When the reaction Mo(cht)(CO)2* + H2 → Mo(cht)(CO)(H2)* + CO on a-Ta₂O₅:OH (4.7 per nm²) with Mo(cht)(CO)₂* from the Mo(cht)(CO)₃ → Mo(cht)(CO)₂* + CO step (surface cell area 1.27 nm², p = 10 Pa) is calculated with transition-state theory on rev-vdW-DF2//r2SCAN+rVV10 (remark: not checked against measurements; one patch of a glass that a learned potential made; the ligand could probably leave far faster unaided; the slab has a lower form; with estimated vibrations), the common logarithm of the net per-site reaction rate in s⁻¹ at 150 °C, competition from other reactions ignored is -15.5, the common logarithm of the net per-site reaction rate in s⁻¹ at 250 °C, competition from other reactions ignored is -11.4, the common logarithm of the net per-site reaction rate in s⁻¹ at 350 °C, competition from other reactions ignored is -8.5 and the common logarithm of the net per-site reaction rate in s⁻¹ at 450 °C, competition from other reactions ignored is -6.4.
We ran ωB97M-V//r2SCAN+rVV10 on a full inhibitor layer of (3-aminopropyl)triethoxysilane (bound by APTES + H* → SiC7H18NO2* + C2H6O) on amorphous HfO₂ with 6.7 OH/nm² (surface cell area 1.19 nm², 1.7 molecules nm⁻²) (remark: r2SCAN+rVV10 missed its lab check on layers' densities and losses; one patch of a glass that a learned potential made) and found that its average energy change of the reaction per molecule is -1.60 eV.
When dicarbonyl(methylcyclopentadienyl)(nitrosyl)molybdenum adsorbed on a full inhibitor layer of acetic acid (bound by AcOH + OH* → C2H3O2* + H2O; 3.4 per nm²), less one molecule per cell, on amorphous SiO₂ with 4.1 OH/nm² (lateral cell area: 1.45 nm²) is calculated with HSE06-D3(BJ)//r2SCAN+rVV10 (remark: not checked against measurements; one patch of a glass that a learned potential made; the slab has a lower form), the molecular E_ads, negative for exothermic adsorption is -0.78 eV.
When the reaction O-H* + Mo(PhEt)2 → O-Mo(PhEt)(PhEt·H)* (Mo(PhEt)2 = bis(ethylbenzene)molybdenum) on wurtzite CoO(0001) with 5.7 bridging OH per nm² (a model of cobalt's native oxide) (1.40 nm² cell, gas at 10 Pa) is calculated with transition-state theory on rev-vdW-DF2//r2SCAN+rVV10 (remark: this method missed its lab check on sticking probabilities; a lower path may exist; this method nearly closes the oxide's gap; with estimated vibrations), the log10 of the surface reaction rate constant relative to the adsorbed state, k in s⁻¹, T = 250 °C is -2.1.
When H2O adsorbed on a full inhibitor layer of HCOOH (bound by HCOOH → CHO2* + ½ H2; 7.4 per nm²) on clean (110) facet of W (surface cell area 1.48 nm², p = 10 Pa) is calculated with transition-state theory on rev-vdW-DF2//r2SCAN+rVV10 (remark: r2SCAN+rVV10 missed its lab check on layers' densities and losses), the log10 of the fractional coverage of physisorbed or chemisorbed intact molecules in equilibrium with the gas at 250 °C, not counting reactions is -6.8.
We ran optB88-vdW//r2SCAN+rVV10 on the reaction Si(OH)(OtBu)3 → Si(OtBu)3* + OH* (Si(OH)(OtBu)3 = tris(tert-butoxy)(hydroxy)silane) at a full inhibitor layer of aniline (bound by aniline → C6H6N* + ½ H2; 2.6 per nm²), less one molecule per cell, on bare Mo(110) (1.54 nm² cell) (remark: not checked against measurements) and found that its ΔEr for forming the adsorbed products from the non-interacting reactants is -1.03 eV.
When the reaction C6H6N* + H2 → aniline + H* at a full inhibitor layer of aniline (bound by aniline + OH* → C6H6N* + H2O; 3.8 per nm²) on disordered RuO₂ layer on Ru(0001), with 3.8 OH per nm² (a model of ruthenium's native oxide) (lateral cell area: 1.57 nm²) is calculated with r2SCAN+rVV10 (remark: this method missed its lab check on layers' densities and losses; its electronic state is in doubt; one patch of a glass that a learned potential made), the ETS − EIS, with the adsorbed state as initial state (IS) is 0.43 eV, the TS energy relative to separated reactants is 0.38 eV, the ΔE, separated reactants → separated products is 0.75 eV and the product desorption energy is 2.01 eV.
We ran r2SCAN+rVV10 on the reaction RuCpEt(CO)2 → C9H9O2Ru* + H* (by C-H scission; RuCpEt(CO)2 = dicarbonyl(cyclopentadienyl)(ethyl)ruthenium) on bare Co(0001) (0.84 nm² cell) (remark: not checked against measurements) and found that its ΔEr for forming the adsorbed products from the non-interacting reactants is -2.07 eV.
We ran transition-state theory on r2SCAN+rVV10 on the reaction HfCp(NMe2)3 → Hf(NMe2)3* + C5H5* (HfCp(NMe2)3 = (cyclopentadienyl)tris(dimethylamido)hafnium) on bare W-terminated (0001) surface of WC (surface cell area 0.88 nm², p = 10 Pa) (remark: this method missed its lab check on sticking probabilities; a higher saddle may lie on the way; crowded by its periodic images; the product can fall back, so it assumes a further step that takes 1 s; with estimated vibrations) and found that its common logarithm of the net per-site reaction rate in s⁻¹ at 150 °C, competition from other reactions ignored is -4.5, its common logarithm of the net per-site reaction rate in s⁻¹ at 250 °C, competition from other reactions ignored is -2.3, its common logarithm of the net per-site reaction rate in s⁻¹ at 350 °C, competition from other reactions ignored is -2.0 and its common logarithm of the net per-site reaction rate in s⁻¹ at 450 °C, competition from other reactions ignored is -1.9.
We ran rev-vdW-DF2//r2SCAN+rVV10 on the reaction HfCp2Cl2 → Hf(C5H5)2Cl* + Cl* (HfCp2Cl2 = dichlorobis(cyclopentadienyl)hafnium) on bare c-TaN(100) (distorted) (lateral cell area: 1.54 nm²) (remark: not checked against measurements; a structure isn't fully relaxed; its electronic state is in doubt; the ideal slab's distortion is peculiar to this cell) and found that its ΔEr for forming the adsorbed products from the non-interacting reactants is -2.39 eV.
When the reaction [C8H17O3P]H* + RuO4 → [C8H17O3P]ORuO2(OH)* at a full inhibitor layer of octylphosphonic acid (bound by OctPO3H2 → PC8H18O3* + ½ H2; 5.4 per nm²) on clean (111) facet of Cu (lateral cell area: 1.48 nm²) is calculated with optB88-vdW//r2SCAN+rVV10 (remark: not checked against measurements), the TS energy relative to separated reactants is 0.65 eV, the ETS − EIS, with the adsorbed state as initial state (IS) is 1.09 eV and the ΔEr for forming the adsorbed products from the non-interacting reactants is -1.02 eV.
We ran transition-state theory on r2SCAN+rVV10 on the reaction Ru(tmm)(CO)3 → Ru(tmm)(CO)2* + CO* (Ru(tmm)(CO)3 = tricarbonyl(trimethylenemethane)ruthenium) at a full inhibitor layer of pinacolborane (bound by HBpin → BC6H12O2* + ½ H2; 2.5 per nm²) on clean (0001) facet of Ru (surface cell area 1.57 nm², p = 10 Pa) (remark: not checked against measurements; from a constrained structure, not a true saddle; the final products' energy is unknown; the inhibitors move aside, over an unknown barrier; the top may be a constrained point on the way into the layer; with estimated vibrations) and found that its common logarithm of the net per-site reaction rate in s⁻¹ at 150 °C, competition from other reactions ignored is -29.6, its common logarithm of the net per-site reaction rate in s⁻¹ at 250 °C, competition from other reactions ignored is -24.1 and its common logarithm of the net per-site reaction rate in s⁻¹ at 350 °C, competition from other reactions ignored is -20.3.
We ran transition-state theory on rev-vdW-DF2//r2SCAN+rVV10 on the reaction Ru(cymene)(chd) → C16H21Ru* + H* (by C-H scission, and then H2O leaves to the gas, taking the surface's OH with it; Ru(cymene)(chd) = (1,3-cyclohexadiene)(p-cymene)ruthenium) on Cu native-oxide surrogate, Cu₂O(100) with 5.6 bridging OH per square nanometer (surface cell area 1.43 nm², p = 10 Pa) (remark: this method missed its lab check on sticking probabilities; a lower path may exist) and found that its log10 of the reverse rate constant in s⁻¹ at 250 °C is 12.2 and its log10 γ (γ = reaction probability per collision) at 250 °C is -10.3.
When tricarbonyl(trimethylenemethane)ruthenium adsorbed on a full inhibitor layer of 1,2-ethanedithiol (bound by ethanedithiol + NH2* → C2H5S2* + NH3; 3.4 per nm²) on amorphous Si₃N₄ film surface with NH₂ and NH site densities of 4.3 and 4.3 nm⁻², respectively (lateral cell area: 1.16 nm²) is calculated with ωB97M-V//r2SCAN+rVV10 (remark: not checked against measurements; one patch of a glass that a learned potential made; the reference layer relaxed to a lower form; the slab has a lower form), the molecular E_ads, negative for exothermic adsorption is -0.61 eV.
When the reaction [C6H6N]* + InMe3 → Me* + [C6H6N]InMe2 (InMe3 = trimethylindium) at a full inhibitor layer of aniline (bound by aniline + OH* → C6H6N* + H2O; 4.5 per nm²) on amorphous Al₂O₃ with 7.2 OH/nm² (surface cell area 1.11 nm², p = 10 Pa) is calculated with transition-state theory on HSE06-D3(BJ)//r2SCAN+rVV10 (remark: not checked against measurements; one patch of a glass that a learned potential made; the slab has a lower form; with estimated vibrations), the common logarithm of the net per-site reaction rate in s⁻¹ at 150 °C, competition from other reactions ignored is -23.9, the common logarithm of the net per-site reaction rate in s⁻¹ at 250 °C, competition from other reactions ignored is -19.9 and the common logarithm of the net per-site reaction rate in s⁻¹ at 350 °C, competition from other reactions ignored is -17.2.
When bis(tert-butylimido)bis(dimethylamido)molybdenum adsorbed on TiN(111) capped by 1 ML O in the next-layer N positions, with one in three O bearing H (surface cell area 1.62 nm², p = 10 Pa) is calculated with transition-state theory on rev-vdW-DF2//r2SCAN+rVV10 (remark: not checked against measurements), the log10 of the fractional coverage of physisorbed or chemisorbed intact molecules in equilibrium with the gas at 250 °C, not counting reactions is -5.3.
We ran r2SCAN+rVV10 on the reaction Cl* + MoOCl4 → MoOCl5* (bound by one of its O in the place of that Cl) on Si(100)-(2×1), with one Cl on each dimer atom (1.18 nm² cell) (remark: this method missed its lab check on barriers) and found that its ETS − EIS, with the adsorbed state as initial state (IS) is 1.05 eV and its TS energy relative to separated reactants is 0.60 eV.
We ran transition-state theory on r2SCAN+rVV10 on the reaction Hf(NEtMe)4 → C12H31HfN4* + H* (by C-H scission; Hf(NEtMe)4 = tetrakis(ethylmethylamido)hafnium) on TiC (100), bare (surface cell area 1.21 nm², p = 10 Pa) (remark: this method missed its lab check on sticking probabilities; crowded by its periodic images) and found that its lg(A/s⁻¹) for the forward reaction of the adsorbed reactant, T = 250 °C is 14.6 and its log10 of the surface reaction rate constant relative to the adsorbed state, k in s⁻¹, T = 250 °C is 4.6.
We ran transition-state theory on r2SCAN+rVV10 on the reaction MoCl5 → MoCl4* + Cl* at a full inhibitor layer of (dimethylamino)trimethylsilane (bound by SiMe3(NMe2) → SiC5H14N* + ½ H2; 0.9 per nm²) on bare NiSi(010), in the setting Pnma, whose b is the shortest axis (1.13 nm² cell, gas at 10 Pa) (remark: not checked against measurements; an unconfirmed saddle; the product can fall back, so it assumes a further step that takes 1 s; the slab has a lower form; with estimated vibrations) and found that its common logarithm of the net per-site reaction rate in s⁻¹ at 250 °C, competition from other reactions ignored is -0.8, its common logarithm of the net per-site reaction rate in s⁻¹ at 400 °C, competition from other reactions ignored is -0.6 and its common logarithm of the net per-site reaction rate in s⁻¹ at 550 °C, competition from other reactions ignored is -0.5.
When tetrakis(dimethylamido)molybdenum adsorbed on a-WO₃ with 4.1 OH/nm² (W native oxide model) (surface cell area 1.46 nm², p = 10 Pa) is calculated with transition-state theory on rev-vdW-DF2//r2SCAN+rVV10 (remark: not checked against measurements; one patch of a glass that a learned potential made), the log10 of the fractional coverage of physisorbed or chemisorbed intact molecules in equilibrium with the gas at 250 °C, not counting reactions is -1.2.
We ran optB88-vdW//r2SCAN+rVV10 on HfCl4 adsorbed on a full inhibitor layer of (dimethylamino)trimethylsilane (bound by SiMe3(NMe2) → SiC5H14N* + ½ H2; 1.9 per nm²) on clean (111) facet of Ir (lateral cell area: 1.59 nm²) (remark: not checked against measurements; the inhibitors move aside, over an unknown barrier) and found that its molecular E_ads, negative for exothermic adsorption is -0.77 eV.
We ran rev-vdW-DF2//r2SCAN+rVV10 on the reaction MoCl5 → MoCl4* + Cl* on bare tetragonal W2N(001), of the β-Mo2N type (1.46 nm² cell) (remark: not checked against measurements; its electronic state is in doubt; the slab has a lower form) and found that its ΔE_rxn (separated reactants → adsorbed products, surface annealed) is -6.97 eV.
When the reaction O-H* + Mo(PhEt)2 → O-Mo(PhEt)(PhEt·H)* (Mo(PhEt)2 = bis(ethylbenzene)molybdenum) on 4H-SiC(0001) slab with every top-layer silicon atom terminated by one OH group (lateral cell area: 0.98 nm²) is calculated with rev-vdW-DF2//r2SCAN+rVV10 (remark: r2SCAN+rVV10 missed its lab check on barriers; a lower path may exist; an electron probably moves on adsorption; crowded by its periodic images; on the hexagonally stacked one of this polytype's two terraces), the ETS − EIS, with the adsorbed state as initial state (IS) is 2.41 eV.